First-principles data

Formula, Space group, System, Functional, Remark, Result
beta-Si3N4, -, "hafnium-vacancy pair (Hf_{Si}–V_{N}), charge -3, on the N site with 3 Si at 1.73 to 1.74 Å, atom: N with 2 Si at 1.65 to 1.67 Å and 1 Hf at 2.05 Å, 2.1 Å from the defect", r²SCAN, the vacancy's electrons may be shared out unevenly, ground-state partial charge on nitrogen from Bader analysis -2.19 e; shift in the QTAIM atomic charge of N from its value in the defect-free crystal 0.12 e
BN, -, "recoiling B atom, hexagonal BN structure, bonded to 3 N, 192-atom cell at 0 K, at r2SCAN+rVV10's lattice, kicked about 3° off [0001], 88° from pointing at a bonded neighbour, on a line that passes 0.2 Å from the N atom 3.2 Å ahead, one trajectory after a recoil of 39.1 eV", r²SCAN molecular dynamics, -, potential energy relative to the perfect crystal at 256.57 fs 17.40 eV; potential energy relative to the perfect crystal at 385.86 fs 13.92 eV
MgZn7Se8, "F-43m, #216", "silicon atom occupying a selenium lattice site (Si_{Se}), ordered alloy, 16e, Zn×4 at 2.47 Å on average", DD-RSH-CAM, -, zero-phonon line for hole capture in charge state -1 1.65 eV; relaxation energy for hole capture in charge state -1 0.42 eV; mean phonon energy of the q → q + 1 hole-capture transition with q = -1 25 meV; lower bound on the electron–phonon coupling strength (Huang–Rhys S) for hole capture at defect charge -1 16.8; classical barrier for nonradiative hole capture in charge state -1 0.88 eV; peak emission energy Eem for hole capture at charge -1 (if radiative) 1.22 eV
Si-site vacancy close to the SiO2/Si0.5Ge0.5(001) interface with relaxed Si0.5Ge0.5, -, "d_int = 8.9 Å in Si0.5Ge0.5 (interface #2), 1NN shell: 2 Ge, 2 Si", HSE, one site in one model; a nearby site is lower; a lower state of another sort isn't counted; this method missed its lab check, U_eff = E(q+1) + E(q−1) − 2E(q) at q = -3 0.26 eV
amorphous In-Ga-Zn-O (In:Ga:Zn = 10:1:1), -, "O atom (bonded to 3 In; to 4 In without the defect; 2.38 Å from the defect) at an O vacancy holding one H (charge +1; as H on metal; the missing O was bonded to 4 In; nearest metals In at 2.0 Å, In at 2.5 Å, In at 2.6 Å, In at 3.4 Å and In at 4.2 Å)", LAK on r²SCAN geometries, such values missed their lab check; a learned potential made the glass, ¹⁷O quadrupolar coupling constant C_Q 5.92 MHz
the transition state of the gas-phase protolysis TaCl4I + HI → TaCl3I2 + HCl, -, singlet path, ωB97X-D3(BJ), -, length of the breaking Ta–Cl bond 2.53 angstrom; bond order (Mayer) of the Ta–Cl bond undergoing cleavage 0.66; length of the breaking H–I bond 1.82 angstrom; bond order (Mayer) of the H–I bond undergoing cleavage 0.56; length of the forming Ta–I bond 2.92 angstrom; Mayer bond order of the incipient Ta···I bond 0.59
HfZrO4, "Pc, #7", "yttrium-hydrogen pair (Y_{Zr}–H_{i}), polar orthorhombic phase, Hf and Zr in alternate (001) planes, charge -1, spin 1/2, about C1 symmetry, nucleus: Zr with 7 O at 2.11 to 2.28 Å and 1 H at 2.50 Å, with the most spin", DD-PBE0 on HSE06 geometries, this charge is never the stable one, Voronoi spin population of the atom 0.360 electrons
gas-phase channel e⁻ + BCl3·C5H5N → BCl3⁺ + C5H5N + 2 e⁻, -, py: pyridine, CCSD(T)//ωB97X-D3(BJ), not checked against measurements, "Eth (thermochemical, 0 K) 12.72 eV"
OsAl, "Pm-3m, #221", "free-standing 1.12 nm thick (111) film, 13 atomic layers, Al-terminated on both sides, T = 300 K, transport along [10-1]", r²SCAN, not checked against measurements, ballistic conductance per unit width 11.4 G₀/nm; ballistic electrical conductance divided by cross-section area 0.788 ×10¹⁵ S/m²; ballistic conductance per unit area relative to bulk 0.580; electrical conductivity normalized to the bulk value for the same constant relaxation time 0.300
GaAl7N8, "Cm, #8", "calcium atom occupying an aluminum lattice site (Ca_{Al}), chemically ordered alloy, 2a site, 4 N neighbors, mean bond length 1.90 Å", DD-RSH-CAM, a charge may not be stable; a lower state may be missing; this method missed its lab check, (+2/+1) double donor level above the valence band 0.10 eV; (+2/+1) double donor level below the conduction band 5.89 eV
zinc-blende SiGe, F-43m, "Ga on Si's site next to interstitial H, an ordered alloy, charge -1, spin 1/2, about Cs symmetry", r²SCAN on HSE06 geometries, this charge is never the stable one; probably depends on the cell's size, N↑ − N↓ summed over all Ga atoms 0.00 electrons; N↑ − N↓ summed over all Ge atoms 0.35 electrons; N↑ − N↓ summed over all H atoms 0.05 electrons; N↑ − N↓ summed over all Si atoms 0.60 electrons
monoclinic HfO2, "P2_1/c, #14", "zirconium-copper pair (Zr_{Hf}–Cu_{i}), charge +2, spin 1/2, about C1 symmetry, nucleus: O with 1 Cu at 1.90 Å and 3 Hf at 2.14 to 2.20 Å, 1.9 Å from the atom with the most spin, the higher in isotropic coupling's size of 2 such", HSE, -, a_iso(¹⁷O) -32.7 MHz; ¹⁷O anisotropic hfi parameter (A∥ − a)/2 -16.6 MHz; eQV_zz/h at the ¹⁷O nucleus -3.29 MHz; asymmetry parameter η 0.47; Voronoi spin population of the atom 0.090 electrons; net s-electron spin within the atom's projector augmented-wave sphere 0.004 electrons
Ag, "Fm-3m, #225", dissolved Na, optB86b-vdW on r²SCAN geometries, the same calculation in r2SCAN missed its lab check on differences between solutes, "activation energy for vacancy-mediated diffusion at equilibrium, referenced to the most stable site 1.47 eV"
bare W(110) slab, -, "one impact of a neutral 5 eV Cl atom, incidence along the surface normal, lateral distance 0.87 Å to an W at the top and 0.84 Å to an W 2.1 Å below the top, slab temperature 0 K, at peak projectile force", r²SCAN, "not checked against measurements; one trajectory, not a mean", potential energy relative to the slab at rest and the projectile at infinity 2.29 eV
α-cristobalite SiO2(101) with 4.9 single silanols per nm², -, "surface O atom (bonded to Si, and to Sb of the adsorbate; 0.4 Å below the adsorbate-free surface's top heavy atom) beside the adsorbed product of the step O-H* + Sb(NMe2)3 → O-Sb(NMe2)2* + HNMe2, coverage 0.61 per nm²", r²SCAN ΔSCF on r²SCAN+rVV10 geometries, "its lab check passed, but had no case like this; the product may have lower forms; less sure, as electrons probably drifted into a level that the hole pulls down", "O 1s core-level binding energy (CLBE, from the surface's pre-adsorption vacuum level, aligned to one measured peak) 536.89 eV; XPS chemical shift of O 1s from the substrate component -1.08 eV; final-state contribution to the O 1s core-level shift relative to the substrate peak -0.74 eV"
cubic Y2O3, Ia-3, "interstitial O next to interstitial O, charge -1, spin 1/2, about C1 symmetry, nucleus: Y with 7 O at 2.23 to 2.37 Å, 2.26 Å from the atom with the most spin", DD-PBE0 on HSE06 geometries, this charge is never the stable one; the isotropic part lacks core polarization, isotropic hyperfine constant a of yttrium-89 8.94 MHz; anisotropic ⁸⁹Y hyperfine parameter b (A∥ = a + 2b) -0.48 MHz